1. diamond-cubic Ge (Fd-3m), S–O complex (S(Ge)–O(i)), defect charge 0, lattice constants taken from experiment: r2SCAN QTAIM charge of a single Ge atom 4.5 Å away from the defect centre -0.01 e, QTAIM charge of a single Ge atom 4.7 Å away from the defect centre -0.01 e, QTAIM charge of a single Ge atom 4.8 Å away from the defect centre 0.01 e
2. H-terminated Si0.5Ge0.5(100)-(2×1) (one H per dimer atom), surface Ge atom (bonded to H and 2 Ge, and to Ge of the adsorbate; level with the adsorbate-free surface's top heavy atom) beside reacted GeCl4 (split into Cl3Ge (on Ge) and Cl (on Si)), 0.82 nm⁻² coverage: r2SCAN on r2SCAN+rVV10 geometries (remark: one random arrangement of the alloy; other products may be lower) Bader charge on Ge in the ground state 0.33 e, Bader charge of Ge with the core hole (hole charge included) 0.06 e